Simulation summary

Task: estimate the r2SCAN+rVV10 result for a C atom (in CH3; bonded to 3 H, and to 3 Cu of the surface; one of 2 alike) of the adsorbed product of the step AlMe2* → AlMe* + Me* (earlier: AlMe3 monomer dissociates at its bond to Me) on clean Cu(111) surface (surface coverage 1.14 nm⁻²) (remark: the product may have lower forms).
Answer: interatomic distance between bonded C and H atoms 1.10 Å, minimum C–Cu bond distance to the substrate 2.17 Å, C-Cu bond length to surface (max) 2.25 Å and height above the topmost non-hydrogen atom of the adsorbate-free surface 1.7 Å

Task: estimate the harmonic transition-state theory on RPBE//rev-vdW-DF2 result for the reaction CHC(O)CHCO* + O* → CC(O)CHCO* + OH* on Rh(100).
Answer: log10 of the forward reaction rate per site in s⁻¹ at unit coverages and 200 °C 3.2, log10 of the forward reaction rate per site in s⁻¹ at unit coverages and 300 °C 4.8, log10 of the forward reaction rate per site in s⁻¹ at unit coverages and 400 °C 6.0 and common logarithm of the rate constant of the back reaction in s⁻¹ per site, at 300 °C and unit coverages 1.8

Q: What does binary-encounter-Bethe (BEB) theory on G0W0 levels//ωB97X-D3(BJ) give for gaseous HfCl(NMe2)3 (name: chlorotris(dimethylamido)hafnium) (remark: not checked against measurements)?
A: The total electron impact ionisation cross-section at 10 eV is 0.747 Å², the total electron impact ionisation cross-section at 12 eV is 2.18 Å², the total electron impact ionisation cross-section at 15 eV is 5.79 Å², the total electron impact ionisation cross-section at 20 eV is 13.4 Å², the total electron impact ionisation cross-section at 30 eV is 24.2 Å² and the total electron impact ionisation cross-section at 50 eV is 32.7 Å².

Task: estimate the GGA-PBEsol result for the band of the symmetric C-H stretch of CH3 bonded to C (one mode per cell) at the reacting site after the step O-H* + Hf(MeCp)2Me(OMe) → O-Hf(MeCp)Me(OMe)* + MeCpH on α-cristobalite SiO<sub>2</sub>(101) surface with 4.9 single silanol groups per nm² (simulation cell of 1.6 nm²) (remark: the product may have lower forms).
Answer: average bond length for the stretching mode 1.104 Å

Task: estimate the r²SCAN result for an O atom (neighbours Zn at 1.94 Å (which has 4 O), Ga at 1.96 Å (5 O), Zn at 2.03 Å (4 O), Zn at 2.06 Å (5 O); 3.04 Å from the defect) at an O vacancy holding one H (charge +1; as H on metal; the missing O was bonded to 1 In and 2 Zn; nearest metals Zn at 1.8 Å, In at 2.0 Å, Zn at 2.6 Å, Zn at 3.4 Å and Zn at 3.4 Å) in amorphous In-Ga-Zn oxide (In:Ga:Zn = 2:1:3) (remark: such values missed their lab check; a learned potential made the glass).
Answer: ¹⁷O QCC (C_Q) -2.68 MHz and electric field gradient asymmetry parameter 0.56

Q: What does ωB97M-V/C-PCM//B3LYP-D4 with no outer waters give for the ligand-exchange equilibrium [Hf(OH)<sub>4</sub>(H<sub>2</sub>O)<sub>2</sub>] + C<sub>4</sub>H<sub>7</sub>NO<sub>4</sub> ⇌ [Hf(C<sub>4</sub>H<sub>5</sub>NO<sub>4</sub>)(OH)<sub>2</sub>(H<sub>2</sub>O)<sub>3</sub>] + H<sub>2</sub>O in water (ligand, in any protonation state: iminodiacetate) (remark: not checked against measurements, and ωB97M-V/SMD's mean absolute error on binding constants is 9.3 log units)?
A: The logarithmic equilibrium constant log K at 25 °C is 13.7.

Q: What does HSE06 ΔSCF give for a Si atom (bonded to 4 Si at 2.34 to 2.36 Å; 3.9 Å from the defect's centre; 3.4 Å into the Si from the interface) at a Si vacancy (charge 0; 3.4 Å into the Si from the interface) in a stack of Si<sub>0.5</sub>Ge<sub>0.5</sub> biaxially strained to match the underlying Si(001) substrate (remark: atoms' shifts narrowly missed their lab check; one small model of the interface; the frozen core made Si's shifts 12% too large in test molecules)?
A: The defect-induced shift in the Si 2p binding energy of the same atom is -0.15 eV.

Task: estimate the HSE06 result for Al on Si's site next to B on C's site in 4H-SiC [P63mc] (in its lowest form at each charge) (remark: not checked against measurements).
Answer: change in charged-state formation energy at E<sub>F</sub> = VBM, q = +4, hydrostatic ΔV/V = -1.5% 6 meV, change in charged-state formation energy at E<sub>F</sub> = VBM, q = +4, hydrostatic ΔV/V = +1.5% -14 meV, formation energy at -2% (001) biaxial strain relative to the unstrained crystal, charge state +4, Fermi level at the valence band maximum 270 meV, formation enthalpy change of the defect in charge state +4 with uniaxial loading along [100] to -1% strain, preferred orientation, Fermi energy at the valence-band edge 266 meV and formation enthalpy change of the defect in charge state +4 with uniaxial loading along [100] to +1% strain, preferred orientation, Fermi energy at the valence-band edge 132 meV

Q: What does PBEsol on HSE06 geometries give for Si on Hf's site next to Y on Hf's site in HfSiO4 [I41/amd] (charge 0, spin 1/2, about Cs symmetry, nucleus: O with 1 Si at 1.61 Å and 2 Hf at 2.12 to 2.27 Å, 2.7 Å from the atom with the most spin, mean of 2 alike) (remark: a lower, rearranged state exists; the sign means little, as η is near 1)?
A: The ¹⁷O quadrupole coupling constant is 2.15 MHz.

Q: What does r²SCAN give for boron diffusion along the Σ11 (113)[1-10] symmetric tilt grain boundary in face-centered cubic iridium (remark: this method missed its lab check)?
A: The energy of substitutional B relative to the lowest-energy B configuration there is 0.80 eV and the energy of interstitial B above the most favourable B configuration there is 0.00 eV.

Q: What does r²SCAN give for an O atom (bonded to 3 In and 1 Zn; 3.92 Å from the defect) at an O vacancy (charge +2; the missing O was bonded to 3 In; nearest metals In at 2.2 Å, In at 2.5 Å, In at 3.1 Å, Ga at 3.5 Å and In at 3.5 Å) in non-crystalline In–Ga–Zn oxide with [In]:[Ga]:[Zn] = 3:1:1 (remark: not checked against measurements; a learned potential made the glass; without the cell's charged background, about 0.2 eV higher per unit of positive charge; with the core hole its sign may differ)?
A: The initial-state contribution to the O 1s binding energy shift from the average over O atoms in the defect-free film is 0.31 eV and the initial-state contribution to the O 1s binding energy shift, referenced to the same atom with no defect present is 0.06 eV.

Q: What does HSE06 on r2SCAN geometries give for a Zn atom (bonded to 3 O and 1 H; to 4 O without the defect; 1.69 Å from the defect) at an O vacancy holding one H (charge +1; as H on metal; the missing O was bonded to 4 Zn; nearest metals Zn at 1.8 Å, Zn at 2.1 Å, Zn at 2.7 Å, Zn at 2.8 Å and Ga at 3.5 Å) in non-crystalline In–Ga–Zn oxide with [In]:[Ga]:[Zn] = 1:3:6 (remark: such values missed their lab check; a learned potential made the glass)?
A: The electric quadrupole interaction constant C_Q(⁶⁷Zn) is -10.4 MHz.